Within DFT-PBEsol, an orthorhombic Cs<sub>3</sub>NaTe<sub>4</sub>(100) slab in Immm, orthorhombic (8.6 Å film) is found to have a specific surface energy of 0.20 J m⁻².
Within HSE12, the (110) surface of V4MoPt5 in P4/mmm (7.6 Å film) (remark: doubtful: it includes the strain energy of another functional's geometry) is found to have a specific surface energy of 2.96 J m⁻².
Within r2SCAN+rVV10, a tetragonal CoIrTi<sub>4</sub>(110) slab in P4/mmm, tetragonal (8.5 Å film) (remark: doubtful: it includes the strain energy of another functional's geometry) is found to have a specific surface energy of 2.46 J m⁻².
Within DFT (LDA), a tetragonal NOSbTh<sub>2</sub>(100) slab in I-4m2, tetragonal (6.0 Å film) (remark: doubtful: it includes the strain energy of another functional's geometry) is found to have a specific surface energy of 1.53 J m⁻².
Within PET-OMat-S (machine-learned potential), an orthorhombic CSiZr<sub>2</sub>(100) slab in Pmn2<sub>1</sub>, orthorhombic (6.4 Å film) is found to have a specific surface energy of 1.44 J m⁻².
Within SG4, a hexagonal CuInY(10-10) slab in P-62m, hexagonal (19.3 Å film) (remark: doubtful: it includes the strain energy of another functional's geometry) is found to have a specific surface energy of 1.54 J m⁻².
a monoclinic Ga<sub>6</sub>P<sub>5</sub>Sb(010) slab in Cm, monoclinic (11.7 Å film) was studied in MACE-MPA-0+D3(BJ) (machine-learned potential), where its specific surface energy equals 0.99 J m⁻².
Within DFT (r2SCAN), the (100) surface of FeNi5Ga2 in I4/mmm (9.2 Å film) is found to have a specific surface energy of 1.86 J m⁻².
Within hybrid DFT (HSE06), a tetragonal BCaRu(100) slab in P4/nmm, tetragonal (9.9 Å film) (remark: doubtful: it includes the strain energy of another functional's geometry) is found to have a specific surface energy of 1.39 J m⁻².
The (11-20) surface of YPd2Sb in P63/mmc (11.3 Å film) was studied in r2SCAN+SOC (remark: doubtful: it includes the strain energy of another functional's geometry), where its specific surface energy equals 1.17 J m⁻².
Within DFT (r2SCAN), the (010) surface of PtNi2Cu3 in Cm (7.8 Å film) (remark: doubtful) is found to have a specific surface energy of 1.98 J m⁻².
Within hybrid DFT (HSE06), a tetragonal Cu<sub>4</sub>Pd<sub>5</sub>W(110) slab in P4/mmm, tetragonal (5.9 Å film) (remark: doubtful: it includes the strain energy of another functional's geometry) is found to have a specific surface energy of 1.68 J m⁻².
Within DFT-PBEsol, the (100) surface of YTi2Co2 in I4/mmm (16.4 Å film) is found to have a specific surface energy of 2.01 J m⁻².
Within HISS+SOC, a monoclinic In<sub>3</sub>Pt<sub>2</sub>Y<sub>2</sub>(001) slab in C2/m, monoclinic (13.6 Å film) (remark: doubtful: it includes the strain energy of another functional's geometry) is found to have a specific surface energy of 1.22 J m⁻².
Within r2SCAN+SOC, a rhombohedral In<sub>5</sub>S<sub>2</sub>SeTe<sub>2</sub>(11-20) slab in R-3m, rhombohedral (4.1 Å film) (remark: doubtful: it includes the strain energy of another functional's geometry) is found to have a specific surface energy of 0.15 J m⁻².
Within DFT-PBEsol, the (11-20) surface of CoNiCu2 in P-6m2 (4.9 Å film) is found to have a specific surface energy of 2.34 J m⁻².